Q: What does PBEsol on HSE06 geometries give for the Ta-Sr pair (Ta_Zr–Sr_Zr) in m-ZrO2 (charge 0, spin 1/2, about C1 symmetry, nucleus: Zr with 7 O at 2.04 to 2.24 Å, 3.13 Å from the atom with the most spin) (remark: this charge is never the stable one)?
A: The quadrupolar coupling constant of ⁹¹Zr is -23.3 MHz and the N↑ − N↓ in the atom's Voronoi cell is -0.003 electrons.